Computed values

brannerite-type MgV2O6 (space group C2/m) was studied in DFT-HSE06, where its calculated band gap equals 4.14 eV.

Within DFT-PBE, intermetallic Ce$_{2}$Hf$_{4}$W$_{9}$Re$_{3}$ (space group P$\bar{3}$m1) is found to have an E$_{f}$ of -0.09 eV atom⁻¹.

Within r2SCAN+rVV10, the (001) facet of barium silver phosphide (BaAgP) (space group P4/nmm) is found to have an E$_{vac}$ − E$_{F}$ of 1.70 eV.

Within PBEsol, CdTe: CdTe with 2 Cl added and 3 Te removed, in charge state +2, structure 8ec538 is found to have an energy referenced to the starting point of 0.02 eV.

Within DFT-PBE, the (010) facet of Th$_{3}$CN$_{2}$ (space group Immm) is found to have an E$_{vac}$ − E$_{F}$ of 2.55 eV.

BaSi2B2O8 (space group Pnma) was studied in DFT-r2SCAN, where its D$_{calc}$ equals 3.75 g cm⁻³, its decomposition energy (negative if stable) equals -14 meV atom⁻¹ and its atomisation energy per atom equals 6.57 eV atom⁻¹.

Within DFT-r2SCAN, Hf2Pd (space group I4/mmm) is found to have a D$_{calc}$ of 13.31 g cm⁻³, a decomposition energy (negative if stable) of -59 meV atom⁻¹, an atomisation energy per atom of 6.12 eV atom⁻¹ and a density of states at the Fermi level of 0.57 per eV per atom.

The (111) facet of intermetallic YPd (space group Pm$\bar{3}$m) was studied in DFT-PBE, where its surface energy equals 1.13 J m⁻².

NbPSe (space group Immm) was studied in DFT-r2SCAN, where its D$_{calc}$ equals 6.38 g cm⁻³, its decomposition energy (negative if stable) equals 57 meV atom⁻¹, its atomisation energy per atom equals 4.95 eV atom⁻¹ and its density of states at the Fermi level equals 0.35 per eV per atom.

Within r2SCAN+rVV10, intermetallic Pt$_{3}$Tl (space group Pm$\bar{3}$m) is found to have an E$_{f}$ of -0.07 eV atom⁻¹.

Within r2SCAN+rVV10, barium manganese copper phosphide (BaMnCuP$_{2}$) (space group I$\bar{4}$m2) is found to have an E$_{f}$ of -0.86 eV atom⁻¹.

Within ΔSCF r2SCAN with Berry-phase dipoles, charge-neutral VV in 3C-SiC with carbon in the side position at an applied strain of (+2, +2, +2)% is found to have a Stark dipole (z component) of -1.99 D.